With rev-vdW-DF2, we obtain for an ordered monolayer of the thiol C8H18S (R-SH → RS* + ½ H2, R = octyl) on bare Ag(111) (5.56 molecules per nm², 2 per cell) (remark: this kind of calculation missed its lab check; without the metal adatoms that real thiolates bind; such tilts were far too large) an average tilt of the tails away from the perpendicular to the surface of 14 degrees.